With r2SCAN molecular dynamics, we obtain for one impact of a neutral 50 eV Kr atom on m-HfO$_{2}$($\bar{1}$11) fluorinated to 18.3 F atoms/nm² (0° incidence (along the normal), aimed 0.1 Å from the top Hf atom, passing an F 1.8 Å above the top at 0.54 Å and an Hf at the top at 0.10 Å, slab temperature 0 K, depths from the uppermost host atom, positive into the slab) (remark: one trajectory, not a mean) a gain in potential energy (at 1.2 fs) of -0.01 eV, a gain in potential energy (at 7.3 fs) of 0.16 eV, a gain in potential energy (at 13.4 fs) of 1.91 eV, a gain in potential energy (at 19.8 fs) of 9.20 eV, a gain in potential energy (at 27.6 fs) of 8.61 eV and a gain in potential energy (at 36.5 fs) of 16.87 eV.

Calculations on a surface C atom (bonded to 3 H, and to C of the adsorbate; 0.1 Å below the adsorbate-free surface's top heavy atom) beside reacted COS (turned into C2H3OS (with CH3 from the slab, on Si)) on α-cristobalite SiO2(101) with 2.4 OSiMe3 and 2.4 OH per nm² (coverage 0.61 per nm²) with PBEsol ΔSCF on r2SCAN+rVV10 geometries (remark: its lab check passed, but had no case like this; one of several forms of this termination; other products may be lower) yield a core-level C 1s binding energy (from the vacuum level of the adsorbate-free surface, calibrated to one measured line) of 289.96 eV.

Calculations on dissolved Cd in Ni$_{3}$Si (#221) (element-rich limits at μ$_{i}$ = μ$_{i}$(pure element) or where a vacancy formation energy reaches zero, other compounds neglected) with optB86b-vdW on r2SCAN geometries (remark: the same calculation in r2SCAN missed its lab check; this route is in doubt) yield an equilibrium activation energy of diffusion by Ni vacancies, from its most stable site (Ni-rich) of 3.44 eV and an equilibrium activation energy of diffusion by Ni vacancies, from its most stable site (Si-rich) of 1.67 eV.

With rev-vdW-DF2, we obtain for Ru(CO) adsorbed on Ru(10$\bar{1}$5) already carrying 11.8 O adatoms per square nanometre (slab area 1.35 × 10⁻¹⁴ cm² per cell) (remark: this method missed its lab check on clean surfaces; the layer rearranges into a higher form than its reference, and a lower one may exist; the search may have missed a lower arrangement of the layer) a formation energy (against Ru(s), CH4(g), H2O(g) and H2(g)) of 1.51 eV and a change in adsorption energy from the clean surface (positive if weaker) of 0.44 eV.

With r2SCAN + T-matrix and Boltzmann transport, we obtain for interstitial C in zinc-blende GeSi (F-43m) (ordered model, charge +1, 1 unpaired electron, no free-carrier scattering, 1e20 defects/cm³, 300 K, relaxation-time approximation) (remark: this method missed its lab check on dopants that give free carriers; leaves out scattering by the defect's spin or reorientation; the real, disordered material conducts heat much less well) a phonon frequency (below which 50% of the heat is carried) of 1.4 THz and a phonon mean free path (below which 50% of the heat is carried) of 610 nm.

With DD-r2SCAN, we obtain for the Ga–Cl complex (GaZr–ClO) in m-ZrO$_{2}$ (minimum-energy configuration at every charge state) (remark: not checked against measurements) a lowest principal value of the elastic dipole (positive if it expands the crystal) (charge -2, Fermi level at the valence band top) of 7.2 eV, a middle principal value of the elastic dipole (positive if it expands the crystal) (charge -2, Fermi level at the valence band top) of 12.9 eV and a highest principal value of the elastic dipole (positive if it expands the crystal) (charge -2, Fermi level at the valence band top) of 14.3 eV.

Calculations on copper diffusion along the Σ5 (210)[001] symmetric tilt grain boundary in fcc rhodium with PBEsol (remark: the same calculation in r2SCAN missed its lab check) yield a segregation energy from its most stable site in bulk Rh (negative if bound) of -0.26 eV.

Calculations on the Si–Hf complex (SiAl–HfAl) in α-Al$_{2}$O$_{3}$ (charge +1, spin 1/2, about C3 symmetry, nucleus: O with 1 Si at 1.68 Å and 3 Al at 1.91 to 2.10 Å, 1.68 Å from the atom with the most spin, mean of 3 alike) with HSE06 (remark: this charge is never the stable one) yield a principal ¹⁷O hyperfine value (smallest in size) of -23.5 MHz, a principal ¹⁷O hyperfine value (middle in size) of -23.7 MHz, a principal ¹⁷O hyperfine value (largest in size) of -36.9 MHz and a core-polarization part of the isotropic ¹⁷O hyperfine coupling of 2.68 MHz.

With r2SCAN+rVV10, we obtain for the band of the antisymmetric deformation of CH3 bonded to Si (2 modes per cell) at the reacting site after the step SiH3CH3(g) → SiH3* + CH3* (at the two atoms of one dimer (bare Si and bare Ge)) on Si(001)-(2×1):H surface (termination intact outside the sites involved) (computational cell 2.4 nm² in area) (remark: the product may have lower forms) a harmonic wavenumber (intensity-weighted mean) of 1435 cm-1 and a harmonic wavenumber with D in place of H of 1037 cm-1.

Calculations on bromine loss from adsorbed SiBrN(CH$_{3}$)$_{2}$ (SiBrN(CH$_{3}$)$_{2}$* → SiN(CH$_{3}$)$_{2}$* + Br*) on the Mo/Si-terminated (110) slab of tetragonal MoSi$_{2}$ with rev-vdW-DF2 (remark: this method missed its lab check; the saddle has no imaginary mode on a rigid slab) yield an activation barrier from the adsorbed reactant of 0.33 eV.

Calculations on a surface O atom (bonded to 2 Ir, and to Ru of the adsorbate; 0.4 Å above the adsorbate-free surface's top heavy atom) beside the adsorbed product of the step Ru(EtCp)2 → Ru(EtCp)* + EtCp* on Ir(111) with a quarter monolayer of O adsorbed at fcc hollows in a (2×2) pattern (0.98 nm⁻² coverage) with PBEsol ΔSCF on r2SCAN+rVV10 geometries (remark: its lab check passed, but had no case like this; the product may have lower forms) yield a core-level O 1s binding energy (from the Fermi level, calibrated to one measured line) of 530.23 eV.

Calculations on the F–C complex (F$_{\mathrm{i}}$–C$_{\mathrm{Si}}$) in 4H-SiC (hexagonal Si site, spin moment 1 μB in charge state 0 and 0 μB in charge state -1, metastable in charge state -1) with DD-r2SCAN + one-dimensional multiphonon theory with HSE06 coupling (remark: one charge is never the lowest (negative U); the pair isn't bound at some charges; from an extrapolated curve; other routes probably dominate; such values missed their lab check badly, and real capture can be far faster) yield a direct multiphonon capture cross-section at 300 K (hole capture at charge -1) of 1.6e-21 cm².

Calculations on an In atom (bonded to 6 O at 2.06 to 2.38 Å) in amorphous In-Ga-O with In:Ga = 3:1 (defect-free quenched configuration #7) with r2SCAN with semicore states (remark: such values missed their lab check, which had only other elements; a learned potential made the glass) yield a quadrupole coupling C_Q of ¹¹⁵In of -323 MHz.